Simulation summary

PBE+D3(BJ) run on NbWSe3S in Cm finished: energy of mixing from NbWS4 and NbWSe4 in the Pm structure = 6.337 meV/atom